{"compound": "MoZrP2", "space_group": "P-6m2, hexagonal", "system": "(11-20) face, 8.2 Å thin film", "method": "GGA-PBEsol", "DOS within ~0.2 eV of E_F [states/eV per atom]": 0.660}
{"compound": "GeAs", "space_group": "I4mm, tetragonal", "system": "(100) face, 13.1 Å thin film", "method": "r²SCAN", "DOS within ~0.2 eV of E_F [states/eV per atom]": 0.433}